Simulation summary

Compound	Symmetry	Functional	Result
MoW<sub>2</sub>Te<sub>2</sub>Se<sub>4</sub>	P-6m2, no. 187	r2SCAN+rVV10	mean net atomic charge of W from Bader analysis 1.20 e; mean net atomic charge of Mo from Bader analysis 0.62 e; mean net atomic charge of Te from Bader analysis -0.30 e; mean net atomic charge of Se from Bader analysis -0.60 e
TaAgCl<sub>6</sub>	R-3, no. 148	r2SCAN+rVV10	mean net atomic charge of Ag from Bader analysis 0.69 e; mean net atomic charge of Ta from Bader analysis 2.59 e; mean net atomic charge of Cl from Bader analysis -0.55 e